InAs (space group F-43m), under hydrostatic tension by RPBE → σ_hyd (tensile, mean linear strain 12%) 6.33 GPa, σ_hyd (tensile, mean linear strain 14%) 6.39 GPa, σ_hyd (tensile, mean linear strain 16%) 6.33 GPa, σ_hyd (tensile, mean linear strain 18%) 6.17 GPa